{"compound": "BaSr3O8", "space_group": "Fmmm", "system": "-1% uniaxial strain along [001]", "method": "HSE06", "V/N [Å^3/atom]": 15.9}
{"compound": "Nb8Co4SnSb3", "space_group": "Cm", "system": "-3.6% biaxial strain in the (100) plane", "method": "PBEsol", "V/N [Å^3/atom]": 16.7}
{"compound": "Sc2CoO", "space_group": "R-3m", "system": "-3% uniaxial strain along [0001]", "method": "r2SCAN", "V/N [Å^3/atom]": 13.4}
{"compound": "Cd2Hg4S3Se3", "space_group": "Cm", "system": "-2.4% biaxial strain in the (100) plane", "method": "PET-MAD-S 1.6 (machine-learned potential)", "V/N [Å^3/atom]": 27.3}